Simulation summary

According to hybrid DFT (HSE06), the (110) tetragonal Ruddlesden-Popper Sr3Hf2O7 surface (terminated by half a plane of O over Sr3Hf2O3, from the bulk band edges) has an electron affinity (EA) of 1.4 eV.

According to r2SCAN+rVV10, the (001) surface of BaCaMnTe3 (Cmcm) (ending in half a plane of Ca over Te, from the bulk band edges) has an electron affinity (EA) of 2.9 eV.

According to hybrid DFT (HSE06), the (011) orthorhombic BaGeO3 surface (terminated by BaO over O, from the bulk band edges) has an electron affinity (EA) of 0.8 eV.

According to hybrid DFT (HSE06), the (100) sillenite Bi12SiO20 surface (terminated by 2 O over 4 Bi, from the bulk band edges) has an electron affinity (EA) of 2.4 eV.

At the DFT (r2SCAN) level, the (21-34) rhombohedral Sr3MoO6 surface (R-3) (terminated by Sr over SrO6, Sr and 2 Mo, from the bulk band edges) shows an electron affinity (EA) of 2.1 eV.

According to hybrid DFT (HSE06), the (001) triclinic Ba5Ti2N6 surface (P-1) (terminated by Ba over Ba and BaN, from the bulk band edges) (remark: The ionisation energy lies outside the usual range, so it may be wrong) has an electron affinity (EA) of -0.9 eV.

At the DFT (r2SCAN) level, the (10-10) trigonal MgZnSnF6 surface (P312) (terminated by Zn over 2 F, from the bulk band edges) shows an electron affinity (EA) of 2.4 eV.

At the r2SCAN+rVV10 level, the (010) surface of Ag2TeSeS2 (Cc) (ending in S over Ag, from the bulk band edges) shows an electron affinity (EA) of 4.6 eV.

According to DFT (r2SCAN), the (111) surface of ScRhTe (F-43m) (ending in Te over Rh, from the bulk band edges) has an electron affinity (EA) of 4.1 eV.

At the DFT (r2SCAN) level, the (100) monoclinic BaWO4 surface (P2_1/c) (terminated by O over 2 O, from the bulk band edges) shows an electron affinity (EA) of 2.5 eV.

At the r2SCAN+U level, the (100) monoclinic Ti3O5 surface (P2/c) (terminated by half a plane of O over O and Ti, from the bulk band edges) shows an electron affinity (EA) of 3.6 eV.

At the r2SCAN+rVV10 level, the (01-1) surface of In2SiS3 (P-1) (ending in In over InS, from the bulk band edges) shows an electron affinity (EA) of 3.3 eV.

At the DFT (r2SCAN) level, the (100) monoclinic K2Zn2Si8O19 surface (C2) (terminated by O over ZnSiO, from the bulk band edges) shows an electron affinity (EA) of 1.8 eV.

At the r2SCAN+rVV10 level, the (001) triclinic ordered GeSe0.875S0.125 surface (P-1) (terminated by 4 Ge over Se3S, from the bulk band edges) shows an electron affinity (EA) of 3.8 eV.

According to DFT (r2SCAN), the (10-10) trigonal NiIrF6 surface (P-31c) (terminated by NiF4 over Ir2F4, from the bulk band edges) has an electron affinity (EA) of 6.3 eV.

According to r2SCAN+rVV10, the (112) surface of LaCuTeSe (P21/c) (ending in La2CuTeSe over Se, from the bulk band edges) has an electron affinity (EA) of 3.7 eV.

According to DFT (r2SCAN), the (010) surface of Ca2VN3 (C2/c) (ending in 2 Ca over 2 N, from the bulk band edges) has an electron affinity (EA) of 0.8 eV.

According to hybrid DFT (HSE06), the (101) tetragonal Zr2Pt2GaBi surface (I-42d) (terminated by ZrBi over Pt, from the bulk band edges) has an electron affinity (EA) of 3.1 eV.

At the hybrid DFT (HSE06) level, the (110) orthorhombic ordered Hg0.5Cd0.5Te surface (Pmn2_1) (terminated by HgCdTe2 over HgCdTe2, from the bulk band edges) shows an electron affinity (EA) of 4.8 eV.

According to hybrid DFT (HSE06), the (10-11) surface of hexagonal elpasolite Cs2NaAlF6 (R-3m) (ending in 0.5 F (out of 3 F) over F, from the bulk band edges) has an electron affinity (EA) of -0.4 eV.

According to DFT (r2SCAN), the (101) tetragonal Ag2GaBS4 surface (I-4) (terminated by S over B, from the bulk band edges) has an electron affinity (EA) of 4.0 eV.

According to DFT (r2SCAN), the (10-1) surface of Sr3B2S6 (C2/c) (ending in S over Sr, from the bulk band edges) has an electron affinity (EA) of 2.2 eV.

At the hybrid DFT (HSE06) level, the (001) monoclinic Co(VO)2(PO4)2 surface (P2_1/c) (terminated by O over half a plane of P and 2 O, from the bulk band edges) shows an electron affinity (EA) of 4.8 eV.

At the hybrid DFT (HSE06) level, the (103) surface of AgCuHgSiSe4 (I-4) (ending in Ag over Se, from the bulk band edges) shows an electron affinity (EA) of 4.9 eV.